First-principles data

Al<sub>6</sub>BP<sub>7</sub> (R3m, No. 160) by DFT-PBEsol → volume 19.2 Å³/atom
HfZr2S2Te3Se (P1) by DFT-r2SCAN → density of states within about 0.4 eV of the Fermi level 0.171 states/eV per atom